Computed values

According to DD-r²SCAN, interstitial lithium (Li_i) in low quartz (O2Si) (net spin 0 μB at charge +1 and 1 μB at charge 0) (remark: one charge is never the lowest (negative U); from an extrapolated curve; such values missed their lab check) has a Franck–Condon relaxation energy in charge state 0 after a vertical transition from charge state +1 of 3.14 eV and an electron–phonon coupling strength (Huang–Rhys factor) in charge state 0, from the geometry of charge state +1 of 77.
According to HISS, the hydrogen–tin complex (H_i–Sn_Ga) in GaInO4Zn in No. 10 (with its cations ordered, net spin 1 μB at charge +1 and 0 μB at charge 0, in a metastable form at charge +1) (remark: one charge is never the lowest (negative U); the pair isn't bound at some charges; such values missed their lab check) has a Franck–Condon relaxation energy in charge state +1 after a vertical transition from charge state 0 of 1.38 eV and a Franck–Condon relaxation energy in charge state 0 after a vertical transition from charge state +1 of 2.00 eV.
According to HSE, beryllium at the hafnium position (BeHf) in monoclinic HfO2 (net spin 1 μB at charge -1 and 0 μB at charge -2) (remark: it has rearranged away from the named sites; one charge is never the lowest (negative U); from an extrapolated curve; such values missed their lab check) has a Franck–Condon relaxation energy in charge state -1 after a vertical transition from charge state -2 of 1.12 eV and an electron–phonon coupling strength (Huang–Rhys factor) in charge state -1, from the geometry of charge state -2 of 33.
At the HISS level, a nitrogen-on-silicon antisite defect (NSi) in beta-N4Si3 (net spin 1 μB at charge -4 and 0 μB at charge -5) (remark: one charge is never the lowest (negative U); the same atoms are lower as another defect; an unsure charge correction; such values missed their lab check) shows a Franck–Condon relaxation energy in charge state -4 after a vertical transition from charge state -5 of 1.68 eV, an electron–phonon coupling strength (Huang–Rhys factor) in charge state -4, from the geometry of charge state -5 of 37, a ħω_eff, charge state q = -4, along the -4/-5 configuration coordinate of 41 meV, a Franck–Condon relaxation energy in charge state -5 after a vertical transition from charge state -4 of 1.43 eV, an electron–phonon coupling strength (Huang–Rhys factor) in charge state -5, from the geometry of charge state -4 of 29 and a ħω_eff, charge state q = -5, along the -4/-5 configuration coordinate of 45 meV.
At the HSE level, substitutional molybdenum (MoC) in diamond (C) (net spin 2 μB at charge 0 and 1 μB at charge -1) (remark: such values missed their lab check) shows a Franck–Condon relaxation energy in charge state 0 after a vertical transition from charge state -1 of 0.03 eV, an electron–phonon coupling strength (Huang–Rhys factor) in charge state 0, from the geometry of charge state -1 of 0.33, a ħω_eff, charge state q = 0, along the 0/-1 configuration coordinate of 83 meV, a Franck–Condon relaxation energy in charge state -1 after a vertical transition from charge state 0 of 0.03 eV, an electron–phonon coupling strength (Huang–Rhys factor) in charge state -1, from the geometry of charge state 0 of 0.33 and a ħω_eff, charge state q = -1, along the 0/-1 configuration coordinate of 83 meV.
According to HSE, phosphorus at the oxygen position (PO) in MgO (net spin 1 μB at charge 0 and 0 μB at charge -1) (remark: such values missed their lab check) has a Franck–Condon relaxation energy in charge state 0 after a vertical transition from charge state -1 of 1.06 eV, an electron–phonon coupling strength (Huang–Rhys factor) in charge state 0, from the geometry of charge state -1 of 16, a ħω_eff, charge state q = 0, along the 0/-1 configuration coordinate of 56 meV, a Franck–Condon relaxation energy in charge state -1 after a vertical transition from charge state 0 of 1.09 eV, an electron–phonon coupling strength (Huang–Rhys factor) in charge state -1, from the geometry of charge state 0 of 16 and a ħω_eff, charge state q = -1, along the 0/-1 configuration coordinate of 58 meV.
According to HISS, Mo on Zr's site in monoclinic ZrO2 in P21/c (net spin 1 μB at charge +1 and 2 μB at charge 0) (remark: such values missed their lab check) has a Franck–Condon relaxation energy in charge state +1 after a vertical transition from charge state 0 of 1.07 eV, an electron–phonon coupling strength (Huang–Rhys factor) in charge state +1, from the geometry of charge state 0 of 19, a ħω_eff, charge state q = +1, along the +1/0 configuration coordinate of 50 meV, a Franck–Condon relaxation energy in charge state 0 after a vertical transition from charge state +1 of 1.16 eV, an electron–phonon coupling strength (Huang–Rhys factor) in charge state 0, from the geometry of charge state +1 of 21 and a ħω_eff, charge state q = 0, along the +1/0 configuration coordinate of 49 meV.
At the HISS level, fluorine at the carbon position (FC) in 4H-CSi (on the quasi-cubic site of C, net spin 0 μB at charge +1 and 1 μB at charge 0) (remark: such values missed their lab check) shows a Franck–Condon relaxation energy in charge state +1 after a vertical transition from charge state 0 of 0.89 eV, an electron–phonon coupling strength (Huang–Rhys factor) in charge state +1, from the geometry of charge state 0 of 16, a ħω_eff, charge state q = +1, along the +1/0 configuration coordinate of 55 meV, a ħω_eff, charge state q = 0, along the +1/0 configuration coordinate of 39 meV and a PL band width W(0 K) for hole capture by the 0 state of 0.46 eV.
According to HSE, rhodium at the aluminum position (RhAl) in α-Al2O3 (net spin 1 μB at charge +1 and 0 μB at charge 0) (remark: such values missed their lab check) has a Franck–Condon relaxation energy in charge state +1 after a vertical transition from charge state 0 of 0.93 eV, an electron–phonon coupling strength (Huang–Rhys factor) in charge state +1, from the geometry of charge state 0 of 10, a ħω_eff, charge state q = +1, along the +1/0 configuration coordinate of 82 meV, a Franck–Condon relaxation energy in charge state 0 after a vertical transition from charge state +1 of 0.96 eV, an electron–phonon coupling strength (Huang–Rhys factor) in charge state 0, from the geometry of charge state +1 of 10 and a ħω_eff, charge state q = 0, along the +1/0 configuration coordinate of 83 meV.
According to HISS, Li on Ga's site next to interstitial H in wurtzite GaN in P63mc (net spin 1 μB at charge 0 and 0 μB at charge -1) (remark: such values missed their lab check) has a Franck–Condon relaxation energy in charge state 0 after a vertical transition from charge state -1 of 0.75 eV, an electron–phonon coupling strength (Huang–Rhys factor) in charge state 0, from the geometry of charge state -1 of 18, a ħω_eff, charge state q = 0, along the 0/-1 configuration coordinate of 37 meV, a Franck–Condon relaxation energy in charge state -1 after a vertical transition from charge state 0 of 0.85 eV, an electron–phonon coupling strength (Huang–Rhys factor) in charge state -1, from the geometry of charge state 0 of 19 and a ħω_eff, charge state q = -1, along the 0/-1 configuration coordinate of 41 meV.
At the DD-r²SCAN level, Mn on Hf's site in HfZrO4 in Pc (net spin 3 μB at charge 0 and 4 μB at charge -1) (remark: such values missed their lab check) shows a Franck–Condon relaxation energy in charge state 0 after a vertical transition from charge state -1 of 1.31 eV, an electron–phonon coupling strength (Huang–Rhys factor) in charge state 0, from the geometry of charge state -1 of 30, a ħω_eff, charge state q = 0, along the 0/-1 configuration coordinate of 39 meV, a Franck–Condon relaxation energy in charge state -1 after a vertical transition from charge state 0 of 1.61 eV, an electron–phonon coupling strength (Huang–Rhys factor) in charge state -1, from the geometry of charge state 0 of 43 and a ħω_eff, charge state q = -1, along the 0/-1 configuration coordinate of 34 meV.
At the r²SCAN level, substitutional copper (CuGe) in Ge (net spin 2 μB at charge -1 and 1 μB at charge -2) (remark: the spin is unsure; depends on the cell's size; such values missed their lab check) shows a Franck–Condon relaxation energy in charge state -1 after a vertical transition from charge state -2 of 0.03 eV, an electron–phonon coupling strength (Huang–Rhys factor) in charge state -1, from the geometry of charge state -2 of 2.8, a ħω_eff, charge state q = -1, along the -1/-2 configuration coordinate of 10 meV, a Franck–Condon relaxation energy in charge state -2 after a vertical transition from charge state -1 of 0.03 eV, an electron–phonon coupling strength (Huang–Rhys factor) in charge state -2, from the geometry of charge state -1 of 2.7 and a ħω_eff, charge state q = -2, along the -1/-2 configuration coordinate of 11 meV.
According to HISS, bismuth at the indium position (BiIn) in bixbyite In2O3 (on the In site with 6 O neighbours at a mean 2.19 Å, net spin 1 μB at charge +1 and 0 μB at charge 0) (remark: such values missed their lab check) has a Franck–Condon relaxation energy in charge state +1 after a vertical transition from charge state 0 of 0.90 eV, an electron–phonon coupling strength (Huang–Rhys factor) in charge state +1, from the geometry of charge state 0 of 16, a ħω_eff, charge state q = +1, along the +1/0 configuration coordinate of 51 meV, a Franck–Condon relaxation energy in charge state 0 after a vertical transition from charge state +1 of 0.93 eV, an electron–phonon coupling strength (Huang–Rhys factor) in charge state 0, from the geometry of charge state +1 of 17 and a ħω_eff, charge state q = 0, along the +1/0 configuration coordinate of 51 meV.
At the HSE level, interstitial zirconium (Zr_i) in Si (net spin 3 μB at charge +1 and 2 μB at charge 0) (remark: the spin is unsure; such values missed their lab check) shows a Franck–Condon relaxation energy in charge state +1 after a vertical transition from charge state 0 of 0.06 eV, an electron–phonon coupling strength (Huang–Rhys factor) in charge state +1, from the geometry of charge state 0 of 2.2, a ħω_eff, charge state q = +1, along the +1/0 configuration coordinate of 28 meV, a Franck–Condon relaxation energy in charge state 0 after a vertical transition from charge state +1 of 0.06 eV, an electron–phonon coupling strength (Huang–Rhys factor) in charge state 0, from the geometry of charge state +1 of 2.0 and a ħω_eff, charge state q = 0, along the +1/0 configuration coordinate of 28 meV.
At the HSE level, Zr on La's site in hexagonal La2O3 in P-3m1 (net spin 1 μB at charge 0 and 0 μB at charge -1) (remark: such values missed their lab check) shows a Franck–Condon relaxation energy in charge state 0 after a vertical transition from charge state -1 of 0.85 eV, an electron–phonon coupling strength (Huang–Rhys factor) in charge state 0, from the geometry of charge state -1 of 26, a ħω_eff, charge state q = 0, along the 0/-1 configuration coordinate of 25 meV, a Franck–Condon relaxation energy in charge state -1 after a vertical transition from charge state 0 of 0.71 eV, an electron–phonon coupling strength (Huang–Rhys factor) in charge state -1, from the geometry of charge state 0 of 21 and a ħω_eff, charge state q = -1, along the 0/-1 configuration coordinate of 25 meV.
According to HISS, germanium at the nitrogen position (GeN) in AlN (net spin 0 μB at charge +5 and 1 μB at charge +4) (remark: one charge is never the lowest (negative U); an unsure charge correction; such values missed their lab check) has a Franck–Condon relaxation energy in charge state +5 after a vertical transition from charge state +4 of 1.96 eV and a Franck–Condon relaxation energy in charge state +4 after a vertical transition from charge state +5 of 1.69 eV.
At the r²SCAN level, tellurium at the oxygen position (TeO) in monoclinic Ga2O3 (on the O site with 3 Ga neighbours at a mean 1.91 Å, net spin 1 μB at charge +5 and 0 μB at charge +4) (remark: it has rearranged away from the named sites; one charge is never the lowest (negative U); the same atoms are lower as another defect; an unsure charge correction; such values missed their lab check) shows a Franck–Condon relaxation energy in charge state +5 after a vertical transition from charge state +4 of 1.10 eV, an electron–phonon coupling strength (Huang–Rhys factor) in charge state +5, from the geometry of charge state +4 of 40, a ħω_eff, charge state q = +5, along the +5/+4 configuration coordinate of 22 meV, a Franck–Condon relaxation energy in charge state +4 after a vertical transition from charge state +5 of 1.20 eV, an electron–phonon coupling strength (Huang–Rhys factor) in charge state +4, from the geometry of charge state +5 of 47 and a ħω_eff, charge state q = +4, along the +5/+4 configuration coordinate of 21 meV.
According to HSE, silver at the titanium position (AgTi) in rutile O2Ti in No. 136 (net spin 0 μB at charge -1 and 1 μB at charge -2, in a metastable form at charge -2) (remark: the spin is unsure; a lower electronic state was found; depends on the cell's size; such values missed their lab check) has a Franck–Condon relaxation energy in charge state -1 after a vertical transition from charge state -2 of 1.02 eV, an electron–phonon coupling strength (Huang–Rhys factor) in charge state -1, from the geometry of charge state -2 of 26, a ħω_eff, charge state q = -1, along the -1/-2 configuration coordinate of 33 meV, a Franck–Condon relaxation energy in charge state -2 after a vertical transition from charge state -1 of 1.13 eV, an electron–phonon coupling strength (Huang–Rhys factor) in charge state -2, from the geometry of charge state -1 of 38 and a ħω_eff, charge state q = -2, along the -1/-2 configuration coordinate of 25 meV.